Simulation summary

MnZrTe3 (P21/m, monoclinic), T = 300 K by r2SCAN+rVV10 → Λ_median of heat-carrying phonons 22 nm, median group velocity of heat-carrying phonons 1.9 km s⁻¹, median τ_ph (heat carriers) 10 ps
LaSiO3F (P-62c, hexagonal), T = 300 K by r2SCAN meta-GGA → Λ_median of heat-carrying phonons 21 nm, median group velocity of heat-carrying phonons 2.7 km s⁻¹, median τ_ph (heat carriers) 6.3 ps
CoGeTeO6 (P-31c, trigonal), T = 300 K by r2SCAN+U → Λ_median of heat-carrying phonons 52 nm, median group velocity of heat-carrying phonons 3.4 km s⁻¹, median τ_ph (heat carriers) 14 ps
Ca2GaRhO5 (Cmc21, orthorhombic), T = 300 K by r2SCAN meta-GGA → Λ_median of heat-carrying phonons 21 nm, median group velocity of heat-carrying phonons 3.0 km s⁻¹, median τ_ph (heat carriers) 5.4 ps
Sr4SbNTe (Cmcm), at 600 K by r2SCAN+rVV10 → Λ_median of heat-carrying phonons 11 nm, median group velocity of heat-carrying phonons 2.1 km s⁻¹, median τ_ph (heat carriers) 4.9 ps
Ca4RuO6 (R-3c, rhombohedral), T = 300 K by r2SCAN meta-GGA → Λ_median of heat-carrying phonons 22 nm, median group velocity of heat-carrying phonons 3.5 km s⁻¹, median τ_ph (heat carriers) 4.8 ps
BaGe(AsO4)2 (C2/m, monoclinic), T = 300 K by r2SCAN meta-GGA → Λ_median of heat-carrying phonons 5.1 nm, median group velocity of heat-carrying phonons 2.6 km s⁻¹, median τ_ph (heat carriers) 2.5 ps
ZrRuI6 (P31m, trigonal), T = 300 K by r2SCAN+rVV10 → Λ_median of heat-carrying phonons 23 nm, median group velocity of heat-carrying phonons 1.5 km s⁻¹, median τ_ph (heat carriers) 13 ps